The Mo(i) defect in 4H-CSi (4H polytype, charge +2, spin 1, about Cs symmetry, nucleus: Si with 4 C at 1.88 to 1.89 Å, 3.66 Å from the atom with the most spin, mean of 2 alike) was studied in HSE06 (remark: the ground state is unsure; the isotropic part lacks core polarization), where its ²⁹Si principal hyperfine coupling constant (smallest in magnitude) equals -3.95 MHz, its middle principal silicon-29 HFC value by magnitude equals -4.14 MHz and its ²⁹Si A-tensor eigenvalue of greatest magnitude equals -6.31 MHz.